Simulation summary

formula; symmetry; system; measured; theory; calculated E_gap [eV]
orthorhombic GeTiO₃; No. 38; at 16 GPa; -; GW (G0W0 from PBEsol); 3.36
monoclinic TiIr₃O₈; No. 12; +3.6% uniaxial deformation along [010], cell otherwise fixed; -; PBEsol+U; 0.00
SrAl2ZrO6; P4/mmm; -; -; SCAN; 2.13
HfZrGe2O8; I-4m2; -4.5% biaxial strain in the (001) plane, other dimensions held; -; PBE0@PBE; 7.35
tetragonal Ga₂PSb; No. 115; -; -; HSEsol; 0.59
ZrGeSi4N8; Pm; +1% uniaxial strain along [001]; -; HSE06@PBE; 3.85
LaCrO3; Pnma; spins alternating (110) planes; LaCrO3 (Pnma): band gap = 3.21 eV (powder); r²SCAN+rVV10; 2.44
orthorhombic Hf₂CoNi₂Si₄; No. 44; -; -; r2SCAN; 0.00